Lu3ScS6 (R3, #146) by DFT (r2SCAN) => heat of formation -2.3 eV/atom
Ba2InO4 (I4/mmm, #139) by r2SCAN+rVV10 => heat of formation -2.4 eV/atom
NASICON-type TlTi2(PO4)3 by hybrid DFT (HSE06) => heat of formation -2.6 eV/atom
Ba3ThRu2O9 (C2/c, #15) by DFT (r2SCAN) => heat of formation -2.6 eV/atom
Pt2Ga (Pmma) by DFT (r2SCAN) => heat of formation -0.6 eV/atom
Suzuki phase Li6MgBr8 by r2SCAN+rVV10 => heat of formation -1.7 eV/atom
Ti2Si (P-62m, #189) by DFT (r2SCAN) => heat of formation -0.7 eV/atom
Cu6ZnGe (P-6m2) by DFT (r2SCAN) => heat of formation 0.0 eV/atom